(110)-oriented C5 Mo6 surface [C2/m], d_slab = 13.3 Å by MACE-MPA-0 (machine-learned potential) => surface energy 2.30 J/m^2